DFT results

chalcopyrite BeGeAs₂; HSE06 with spin-orbit coupling where it matters, at 300 K; m*_DOS,e (HSE06): 0.55 m₀
As₂Se₃ [C2], carriers: electrons; HSE06 with spin-orbit coupling where it matters, at 300 K; m*_DOS,e (HSE06): 0.77 m₀